- Li4CuAlSe4 [P2_1/m]: r2SCAN+rVV10 magnetic moment 0.0 μ_B/atom
- BaNiF5 [P4/mmm]: r2SCAN+U mass density 4.50 g/cm3, energy above the lowest-energy combination of other phases 85 meV atom⁻¹
- Rb4RuO5 [C2]: hybrid DFT (HSE06) formation energy per atom -1.2 eV atom⁻¹
- LiV2O5 [Cm]: r2SCAN+U formation energy per atom -2.4 eV atom⁻¹
- KCa2(HPO4)(H2PO4)3·2H2O [P1]: DFT (r2SCAN) magnetic moment 0.0 μ_B/atom
- NbHg [P4/nmm]: DFT (r2SCAN) mass density 12.54 g/cm3, energy above the lowest-energy combination of other phases 162 meV atom⁻¹, cohesion energy 3.28 eV atom⁻¹, total DOS at the Fermi energy 0.54 per eV per atom
- Na4Mn4P3N [Cmcm]: DFT (r2SCAN) magnetic moment 0.0 μ_B/atom
- RuOsTe4 [P2_1/c]: DFT (r2SCAN) mass density 9.96 g/cm3, energy above the lowest-energy combination of other phases 12 meV atom⁻¹, cohesion energy 4.18 eV atom⁻¹
- Na2AgCl3 [I4/mmm]: DFT (r2SCAN) mass density 3.31 g/cm3, energy above the lowest-energy combination of other phases 1 meV atom⁻¹, cohesion energy 3.10 eV atom⁻¹
- RbBe2AlF8 [P-3]: hybrid DFT (HSE06) calculated direct band gap 9.68 eV
- KAsSeS [Pm]: rev-vdW-DF2 volume per atom 30 Å3/atom
- CsFeO2 [I-42d], transition: Néel: r2SCAN+U fit to orders paramagnetic Curie temperature θp by total-energy mapping of magnetic orders -1461 K, magnon band width W_mag (fit to spin configurations) 139 meV, magnon velocity vm by energy-mapping analysis 44.4 km s⁻¹
- CsB2F7 [Pc]: r2SCAN0 magnetic moment 0.0 μ_B/atom
- Rb2AgFeF6 [Fm-3m]: DFT-PBE formation energy per atom -2.2 eV atom⁻¹
- Ba2Eu2Sb2O [I4/mmm]: DFT-PBE magnetic moment 2.0 μ_B/atom
- NbFeSb [F-43m]: DFT (r2SCAN) mass density 8.64 g/cm3, energy above the lowest-energy combination of other phases -19 meV atom⁻¹, cohesion energy 4.80 eV atom⁻¹